Simulation summary

- Rb$_2$PbU$_3$O$_{12}$ [R-3m]: DFT (r2SCAN) electron density of states mass 3.9 m_e, effective density of conduction states at 300 K 2e+20 per cm³, distance to the next conduction band 0.01 eV, hole mass 2.4 m_e, hole density of states mass 7.5 m_e, effective density of valence states at 300 K 5.2e+20 per cm³
- VWO$_4$ [Pbcn]: r2SCAN+U net moment 0.50 μB/atom
- Sc$_5$Ge$_2$Bi [I4/mcm]: DFT (r2SCAN) volume 21.7 Å³/atom
- Ti$_2$CoAs [P2$_1$/m]: DFT (r2SCAN) largest spin moment within a sphere 0.39 μB
- Cs$_2$VTe$_2$S [C2/m]: r2SCAN+rVV10 electron density of states mass 2.1 m_e, effective density of conduction states at 300 K 7.5e+19 per cm³, distance to the next conduction band 0.47 eV, hole mass 7.4 m_e, hole density of states mass 9.3 m_e, effective density of valence states at 300 K 7.1e+20 per cm³
- C7H6O4S [P21/c]: r2SCAN+rVV10 electron density of states mass 6.8 m_e, effective density of conduction states at 300 K 4.4e+20 per cm³, distance to the next conduction band 0.00 eV, hole mass 2.9 m_e, hole density of states mass 8.5 m_e, effective density of valence states at 300 K 6.2e+20 per cm³
- SrAu$_2$Al$_2$ [P4/nmm]: DFT (r2SCAN) plasma frequency 4.97 eV, rms Fermi velocity 6.88 ×10⁵ m/s, resistivity times mean free path 14.1 ×10⁻¹⁶ Ω m², lowest plasma frequency 3.33 eV, highest plasma frequency 5.62 eV, resistivity times mean free path along best axis 11.0 ×10⁻¹⁶ Ω m²
- CuTa$_2$F$_{12}$ [P-1]: r2SCAN+U+rVV10 nearest neighbours (Ta–F) 1.84 Å, nearest neighbours (Cu–F) 1.89 Å